Calculated properties

* Cd4SSeTe2 (space group P3m1, #156), P3m1 ordering, 30% unlike pairs: LAK CBM effective mass 0.12 m_0
* BeS2 (space group Cccm, #66): DFT (PBEsol) (remark: doubtful) static relative permittivity 8.6
* ordered Ge0.5Si0.5O2 (space group Cmmm, #65), ε_[001] = -1.2%, uniaxial: MACE-MPA-0 (machine-learned potential) (remark: without LO-TO splitting) highest-frequency Γ mode without LO–TO splitting 863 cm-1
* AlB2N3 (space group Cm, #8): rev-vdW-DF2 CBM effective mass 0.96 m_0
* NaZn2Ge2 (space group I4/mmm): WC computed bandgap 0.00 eV
* ZnAl (space group R-3m): DFT (PBE) V/N 15.9 Å3/atom
* CdZnW2O8 (space group P2, #3): DFT (PBEsol) V/N 11.7 Å3/atom
* GeCSe4 (space group Cc), +2.25% shear strain between [100] and [010]: HSE06@PBE computed min. direct gap 1.993 eV